First-principles data

formula & space group & system & theory & result \\
\hline
tetragonal TiSi$_2$C$_3$ & I$\bar{4}$m2 & +1.5% axial strain in the [001] direction & HSE06 & calculated smallest direct gap 1.703 eV \\
trigonal Al$_4$P$_3$As & P3m1 & - & PBEsol+D3(BJ) & hole mass (harmonic mean over directions) 0.373 m_e; shear modulus (Hill average) 42.03 GPa; Young's modulus (Hill average) 108.7 GPa; elastic constant C11 150.3 GPa; elastic constant C12 63.46 GPa \\
AlTeS & Cmcm & at 4.5 GPa & PBEsol & density of states within about 0.2 eV of the Fermi level 0.263 states/eV per atom \\
trigonal BaZrWO$_6$ & P312 & - & CHGNet 0.3.0+D3(BJ) (machine-learned potential) & bulk modulus 73 GPa \\